DFT results

r2SCAN meta-GGA gives monoclinic InHf$_{4}$N (space group No. 10) a mean ε2 over 800–2500 nm (interband only, no Drude term) of 36. r2SCAN+rVV10 predicts that BaLa3Se4 (space group P63/mmc) has a mean ε2 over 800–2500 nm (interband only, no Drude term) of 11. r2SCAN meta-GGA gives tetragonal NiMoV (space group No. 129) a mean ε2 over 800–2500 nm (interband only, no Drude term) of 48. r2SCAN+rVV10 predicts that AgNb2Te4 (space group Pm) has a mean ε2 over 800–2500 nm (interband only, no Drude term) of 13.